First-principles data

TaMo2Te2Se4 (P3m1) was studied in r²SCAN+rVV10, where its states at the Fermi level per eV per atom of its element (Ta 5d) equals 0.75, its states at the Fermi level per eV per atom of its element (Mo 4d) equals 0.008, its states at the Fermi level per eV per atom of its element (Te 5s) equals 0.001, its states at the Fermi level per eV per atom of its element (Te 5p) equals 0.28 and its states at the Fermi level per eV per atom of its element (Se 4p) equals 0.004.
Ga3AgPd4Ba2 (P-4m2, #115) was studied in r²SCAN, where its states at the Fermi level per eV per atom of its element (Ba 5d) equals 0.46, its states at the Fermi level per eV per atom of its element (Pd 4d) equals 0.21, its states at the Fermi level per eV per atom of its element (Ag 4d) equals 0.045, its states at the Fermi level per eV per atom of its element (Ga 4s) equals 0.074 and its states at the Fermi level per eV per atom of its element (Ga 4p) equals 0.66.
Within r²SCAN, Ru2LaGeAs (I4mm, #107) is found to have a states at the Fermi level per eV per atom of its element (As 4p) of 0.17.
Within r²SCAN, Zr4SiC2Sb (P-6m2, #187) is found to have a states at the Fermi level per eV per atom of its element (Zr 4d) of 0.60, a states at the Fermi level per eV per atom of its element (Si 3p) of 0.32, a states at the Fermi level per eV per atom of its element (C 2p) of 0.084, a states at the Fermi level per eV per atom of its element (Sb 5s) of 0.025 and a states at the Fermi level per eV per atom of its element (Sb 5p) of 0.64.